Calculated properties

zinc-blende ZnSe in F-43m, Cl on Se's site next to N on Se's site, charge 0, atom: Cl with 4 Zn at 2.52 to 3.16 Å, part of the defect by r2SCAN ΔSCF (remark: such values missed their lab check, which had only other elements) => Cl 2p XPS chemical shift vs. Cl on the Se site (q = +1) -0.42 eV, Cl 2p initial-state CLS vs. Cl_Se (q = +1) -0.48 eV, core-hole screening contribution to the Cl 2p binding-energy shift with respect to substitutional Cl_Se with charge +1 0.06 eV